First-principles data

RPBE//rev-vdW-DF2 predicts that Rh(cyclo[C(CH2)CHCHCHCH])(chd) adsorbed on Rh(100) (chd: 1,3-cyclohexadiene) (remark: the same calculation in rev-vdW-DF2 missed its lab check; an adsorbate's ring lies on the surface, and has nearly left its metal; some starts fell apart, so it may be short-lived) has an E_form (ref. Rh(s), CH₄(g), H₂(g)) of 13.27 eV. DFT-HSE06 predicts that Mg on Al's site next to Mg on Al's site in theta-Al2O3 in C2/m (charge 0, spin 1, on the Al site with 6 O at a mean 1.93 Å and the Al site with 6 O at a mean 1.93 Å, about Ci symmetry, nucleus: Mg with 6 O at 1.96 to 2.13 Å, part of the defect, 2.13 Å from the atom with the most spin, mean of 2 alike) has a N↑ − N↓ in the atom's Voronoi cell of -0.004 electrons, a l = 0 projected spin population in the atom's PAW sphere of -0.001 electrons, a p-orbital spin population in the atom's PAW sphere of -0.001 electrons and a d-projected spin magnetization within the atom's PAW sphere of -0.001 electrons. ωB97M-V/SMD//B3LYP-D4 gives Si–N bond rupture upon HF attack on the silicon nitride model compound Si(NHSiH₃)F₂-NHSiH₃ in aqueous media (with 3 extra explicit water molecules and 1 M etchant, via an associative route) (remark: this method missed its lab check) a ΔG(isolated reactants → TS3) at 25 °C with the Si-O bond forming in TS3 of 9.1 kJ mol⁻¹ and a Gibbs free energy change for forming the third intermediate (adduct) from the isolated reactants at 25 °C of -7.0 kJ mol⁻¹. DFT-r2SCAN gives cleavage along the (100) plane of RuO₂ in P4₂/mnm (rutile-type, interlayer spacing 0.50 Å at the cleavage plane, O as the top layer of each surface) (remark: not checked against measurements; alternating moments, which are left out, would lower it) a sum of the unrelaxed surface energies of the two cleavage faces (γ1 + γ2) of 4.37 J m⁻², a maximum traction under rigid separation of 37.3 GPa, an opening δ at σ_max of 0.45 angstrom and an unrelaxed cleavage energy per broken bond of 1.90 eV. r²SCAN+rVV10//rev-vdW-DF2 gives the reaction Ru(EtCp)2* → Ru(cyclo[C(CH2CH3)CCHCHCH])(EtCp)* + H* on Ru(10-15) precovered with 5.9 CO per nm² (surface cell area 1.69 nm²) (remark: the same calculation in rev-vdW-DF2 missed its lab check on clean surfaces' barriers; an adsorbate's ring lies on the surface, and has nearly left its metal; the barrier may be too low, as DFT didn't follow the whole path) an activation barrier relative to the adsorbed reactant of 0.17 eV. rev-vdW-DF2 on r²SCAN+rVV10 geometries predicts that one triplet O2 molecule in TiO₂ in non-crystalline form (deepest energy well in a single cell, centered 1.99 Å from the closest atom of the undisturbed matrix, with a closest O–O contact of 2.39 Å) (remark: not checked against measurements; a learned potential made the glass; the search can miss sites where the gas takes an electron or reacts) has a solution energy E_sol (gas-phase reference, negative = bound) of 0.98 eV. DFT-PBEsol gives a 3-atom Bi cluster on Al(111) (lowest form found, unreacted with the surface) (remark: the same calculation in r2SCAN+rVV10 missed its lab check) an average adatom–adatom binding energy per atom of the cluster, isolated-adatom reference (positive = attractive) of -0.09 eV, an energy required to detach a single atom from the cluster onto the bare surface as an isolated adatom of -0.13 eV and a binding energy per atom relative to free atoms (positive = bound) of 3.15 eV. ωB97M-V/SMD//B3LYP-D4 predicts that Ge–Si bond cleavage in Ge(OH)F₂-SiH₃ (a cluster model of SiGe) by HF₂⁻ in aqueous solution (with 3 extra explicit water molecules and 1 M etchant, via an associative route) (remark: this method missed its lab check; the change with temperature is unreliable; ωB97M-V's barriers for Ge and SiGe are far above those from measured etch rates) has a largest free energy barrier at 80 °C measured from the reactants or any preceding on- or off-pathway minimum of 158.0 kJ mol⁻¹ and a log10 k (Eyring, per bond, k in s⁻¹, 80 °C, 1 M etchant) of -10.5. DD-PBE0 gives Si self-diffusion along the Σ19 (331)[1-10] symmetric tilt grain boundary in diamond-cubic Si (charge state q = 0) (remark: not checked against measurements; not relaxed in its magnetic state; its electronic state is unsure) an activation energy in the easiest direction minus the bulk value of -1.23 eV. transition-state theory on HSE06-D3(BJ)//r²SCAN+rVV10 with a CCSD(T) cluster correction gives the reaction O-GaEt(OH)* + H2O → O-Ga(OH)2* + C2H6 (co-reactant's ligand exchange; following O-H* + GaEt3 → O-GaEt2* + C2H6 and then O-GaEt2* + H2O → O-GaEt(OH)* + C2H6; the grafted Ga is bonded to one O and one OH of the surface) on α-cristobalite SiO₂(101) with a single-silanol density of 4.9 nm⁻² (1.63 nm² supercell) (remark: r2SCAN+rVV10 missed its lab check on barriers; a higher saddle may lie on the way) a log_10 k(400 °C) for barrier crossing by the adsorbed reactant (k in s⁻¹) of -1.2. PW6B95-D3(BJ)//ωB97X-D3(BJ) predicts that the insertion SiH₂I₂(g) + SiHCl(g) → SiH₂ISiHClI(g) has a reaction enthalpy ΔHr (298 K) of -197.2 kJ mol⁻¹. DFT-r2SCAN gives N hopping along the Ir/TiN coincidence interface (Ir(111) ∥ TiN(111), Ti-terminated) (16:13 supercell match, relative rotation 13.9°, with the strain (0.8% and 0.8%) applied to TiN) (remark: this method missed its lab check; an idealized interface) an activation energy for diffusion along [1̄01] (including any defect formation energy) of 1.96 eV, an activation energy for diffusion along [12̄1] (including any defect formation energy) of 1.96 eV, an activation energy in the easiest direction minus the bulk value of -0.30 eV and an activation enthalpy of s·δ·Dgb relative to volume diffusion, lowest-energy direction of -2.88 eV. optB86b-vdW gives a bilayer of WSiGeN4 (N-Ge-N-W-N-Si-N from the bottom) on WSiGeN4 (N-Si-N-W-N-Ge-N from the bottom) in AbBcBbA AcCbCcA stacking (site letters run upward through the stack, cations lowercase and anions uppercase) (remark: not checked against measurements) an energy above the AbBcBbA BaAcAaB stacking of 75.29 meV per unit cell and an interlayer distance between facing atomic planes of 3.374 angstrom. DFT-r2SCAN predicts that an unsupported Ø 0.64 nm nanowire with [110] axial orientation, made of Mo₃Al in Pm3̄n (periodic Al₄Mo₁₁ cell of 15 atoms, current parallel to the wire at 300 K, weighted by atomic-sphere projections) (remark: another spin state competes) has a fraction of the ballistic conductance carried by undercoordinated atoms of 96.0 %. LAK on r²SCAN geometries predicts that an In atom (neighbours O at 2.17, 2.17, 2.20, 2.20 and 2.20 Å; H at 1.94 Å; nearest metal Zn at 2.99 Å; 1.94 Å from the defect) at an O vacancy holding one H (charge 0; as H on metal; the missing O was bonded to 2 In and 1 Ga; nearest metals Ga at 1.7 Å, In at 2.0 Å, In at 2.4 Å, Ga at 3.3 Å and Zn at 3.4 Å) in amorphous InGaZnO₄ cooled from the melt at 3 K/ps (remark: not checked against measurements; a learned potential made the glass; it may ionize in a larger cell; the isotropic part lacks core polarization; this form is never the stable one in HSE06) has a ¹¹⁵In Fermi contact hyperfine coupling of 461 MHz, a principal ¹¹⁵In hyperfine coupling constant of least magnitude of 441 MHz, an intermediate-magnitude principal value of the ¹¹⁵In hyperfine tensor of 443 MHz and a ¹¹⁵In A-tensor principal value (largest by absolute value) of 499 MHz. HSE06 on r²SCAN geometries gives an In atom (bonded to 6 O; 2.54 Å from the defect) at interstitial H (charge +1; as a hydroxyl; nearest metals Ga at 2.3 Å, Ga at 2.5 Å, In at 2.5 Å, Ga at 2.6 Å and Ga at 3.0 Å) in In-Ga-O in the amorphous phase (In:Ga at. ratio 1:5) (remark: such values missed their lab check, which had only other elements; a learned potential made the glass) a ¹¹⁵In C_Q of 76 MHz. r²SCAN+rVV10 gives the reaction N2H4 → NH2* + NH2* (dissociative adsorption) on Pd(111) surface, no adsorbates or surface termination groups (1.05 nm² surface cell) (remark: r2SCAN+rVV10's magnetism here may be an artefact) a ZPE shift of the forward reaction barrier, from the adsorbed state of -0.16 eV, a ΔZPE of the transition state relative to the separated reactants of -0.10 eV, a ΔE_ZPE of adsorption, prior to reaction of 0.07 eV and a zero-point vibrational energy (ZPVE) correction to the reaction energy of the product relative to the separated reactants of -0.04 eV. DFT-PBEsol predicts that Cl substituting for Ni at the Si-terminated NiSi₂(111)/N-terminated TiN(111) coincidence interface (A = 0.88 nm² per solute, coincidence lattice of 7:12 surface meshes, azimuthal rotation 10.9°, TiN strained by -2.8% and -2.8%) (remark: not checked against measurements; an idealized interface, with no sites tried inside the TiN) has an E_seg at the most stable segregation site, relative to a substitutional site in bulk NiSi₂ (negative if bound) of -3.65 eV. binary-encounter-Bethe (BEB) theory on G0W0 levels//ωB97X-D3(BJ) gives gaseous Ta(NtBu)Br2 (name: dibromo(tert-butylimido)tantalum) (remark: not checked against measurements) a total EI cross section (70 eV) of 27.3 Å², a total EI cross section (100 eV) of 26.0 Å², a total EI cross section (200 eV) of 20.1 Å², a total EI cross section (500 eV) of 11.6 Å² and a total EI cross section (1000 eV) of 6.94 Å². rev-vdW-DF2 predicts that HI(ads) → H(ads) + I(ads) over Ir(111) at 7.8 nm⁻² CO precoverage (surface cell area 1.03 nm²) (remark: this method missed its lab check on clean surfaces' barriers; the layer rearranges into a higher form than its reference, and a lower one may exist; any barrier to entering the layer is left out; the saddle is mainly another motion than the bond's breaking) has a transition-state level on the energy profile, with the gas-phase reactant as zero of -0.29 eV. r²SCAN ΔSCF on r²SCAN+rVV10 geometries gives a surface Hf atom (bonded to 6 O, and to O of the adsorbate; 1.1 Å below the adsorbate-free surface's top heavy atom) beside intact adsorbed EtOH on OH-terminated m-HfO₂(001) (7.6 bridging OH nm⁻²) (adsorbed at a surface density of 0.95 × 10¹⁴ per cm²) (remark: its lab check passed, but had no case like this; less sure for a transition metal in a compound) a Hf 4f7/2 core-level shift with respect to the substrate line of 0.06 eV, an initial-state contribution to the substrate-referenced hafnium 4f7/2 binding-energy shift of -0.16 eV and a final-state component of the Hf 4f7/2 CLS (referenced to the substrate line) of 0.22 eV. DFT-HSE06 predicts that Pb on Mo's site in 3R-MoS2 in R3m (remark: spin-orbit coupling matters here, and is left out) has an acceptor ionization energy (0/−) of 0.27 eV, a charge-state transition level (0/−) under the CBM of 1.02 eV, a charge-state transition level (−/2−) referenced to the VBM of 0.72 eV and a charge-state transition level (−/2−) under the CBM of 0.57 eV. harmonic transition-state theory on RPBE//rev-vdW-DF2 predicts that the reaction AlH2(EtCp)* → AlH2* + (EtCp)* on Al/Ru-terminated RuAl(110) (remark: close to its periodic image, so may depend on the cell's size; the barrier may be too low, as DFT didn't follow the whole path) has a 300 °C reverse rate constant per site at unit coverages, log10(k/s⁻¹) of 3.2 and a log10 of the reaction probability per gas-surface collision at 300 °C of 0.0. DFT-HSE06 gives O interstitial near the interface of SiO₂ on both c-plane faces of 4H-SiC (model no. 3) (2.8 Å from interface 1 on the amorphous SiO₂ side, Si face (0001) of 4H-SiC, q = 0: 2 Si bonds, q = -2: 2 Si bonds) (remark: one site in one model; this method missed its lab check; includes rebonding) a vertical charge transition level (charge -2 to -1) above the valence-band maximum of 4H-SiC of 0.37 eV, a lattice relaxation energy following the vertical -2 → -1 transition of 1.63 eV and a mass-weighted displacement ΔQ between charge states -1 and -2 of 7.4 amu^½ Å. DFT-r2SCAN gives Ce substituting for Hf in ordered Hf₀.₅Zr₀.₅O₂ in Cmmm a Bader charge of the Ce atom in charge state 0 of 2.43 e and a Bader charge of the Ce atom in charge state -1 of 2.14 e. DFT-PBEsol predicts that the band of the antisymmetric N-H stretch of weakly hydrogen-bonded NH2 bonded to Si (4 modes per cell) at the reacting site before the step N-H* + HfCl4 → N-HfCl3* + HCl on β-Si3N4(0001) with 6.0 NH2 and 6.0 NH per nm² (1.5 nm² cell) (remark: not checked against measurements; rough, from few k-points) has an in-plane infrared intensity Ix + Iy per cell of 140 km/mol. DFT-HSE06 predicts that Cu substituting for Al in ordered Ga₀.₇₅Al₀.₂₅P in P4̄3m (chemically ordered alloy) (remark: this method missed its lab check on levels) has a full width at half maximum of the emission band at 300 K for electron capture at charge -1 of 0.25 eV. r²SCAN ΔSCF on r²SCAN+rVV10 geometries gives a C atom (in CH3Al; bonded to 3 H and Al) of reacted AlMeCl2 (split into CH3Al (on Co) and 2 × Cl (on Co)) on adsorbate-free Co (0001) facet (adsorbed at a surface density of 1.19 × 10¹⁴ per cm²) (remark: not checked against measurements; other products may be lower) an initial-state part of the C 1s shift (relative to C bonded to 3 H and Al in gaseous AlMeCl2, after adding the adsorbate-free surface's work function) of 0.17 eV. rev-vdW-DF2 gives outward diffusion of F at the Si-terminated C49-TiSi2(021) surface (axes a < c < b, the most weakly bound atom of an adsorbed layer of 9.8 F atoms/nm² (8 per cell), with the others left on the surface, from its most stable site 2.37 to 4.73 Å deep to that up to 2.37 Å deep) (remark: not checked against measurements; the real surface would probably be partly covered by its own adatoms; a lower minimum on the inner side makes the barrier from there higher; the saddle leads to a state with a displaced host atom; not the effective barrier, as the route passes a lower minimum that would trap the atom) an energy of the saddle point relative to the starting site, without zero-point energy of 0.22 eV. DFT-r2SCAN predicts that an O atom (of a hydroxyl; neighbours Ga at 1.88 Å (which has 5 O), In at 2.59 Å (6 O); H at 0.968 Å; 0.97 Å from the defect) at interstitial H (charge +1; as a hydroxyl; nearest metals Ga at 2.4 Å, Zn at 2.6 Å, In at 3.0 Å, Ga at 3.1 Å and Zn at 3.3 Å) in amorphous In-Ga-Zn oxide (In:Ga:Zn = 1:3:2) (remark: such values missed their lab check; a learned potential made the glass; the sign means little, as η is near 1) has a NQCC C_Q for ¹⁷O of 7.32 MHz and an electric-field-gradient (EFG) asymmetry η of 0.86. r²SCAN+rVV10 gives isolated Ag(ads) on biaxially strained Ta(110) (ε = −3%, compressive) (remark: this method missed its lab check on metal adatoms) a ΔE_ads from the free atom (negative = exothermic) of -3.513 eV. LAK on r²SCAN geometries gives an O atom (bonded to 4 Zn; 3.87 Å from the defect) at an O vacancy (charge 0; the missing O was bonded to 1 Ga and 3 Zn; nearest metals Zn at 1.5 Å, Ga at 1.7 Å, Zn at 2.2 Å, Zn at 2.2 Å and Zn at 3.3 Å) in amorphous Ga-Zn oxide (Ga:Zn = 1:2) (remark: such values missed their lab check; a learned potential made the glass) a NQCC C_Q for ¹⁷O of 3.53 MHz.